Within optB86b-vdW on r2SCAN geometries, Pd in solid solution in dimolybdenum carbide (space group #60) (rich limits from the elemental reference phases or the onset of spontaneous vacancy formation, neglecting secondary compound phases) (remark: not checked against measurements) is found to have an equilibrium activation energy of diffusion as an interstitial, from its most stable site (Mo-rich) of 4.48 eV and an equilibrium activation energy of diffusion as an interstitial, from its most stable site (C-rich) of 4.76 eV.
Within DFT (r2SCAN), V in solid solution in ditungsten carbide (space group #162) (rich limits from the elemental reference phases or the onset of spontaneous vacancy formation, neglecting secondary compound phases) (remark: not checked against measurements) is found to have an equilibrium activation energy of diffusion as an interstitial, from its most stable site (W-rich) of 6.21 eV and an equilibrium activation energy of diffusion as an interstitial, from its most stable site (C-rich) of 6.25 eV.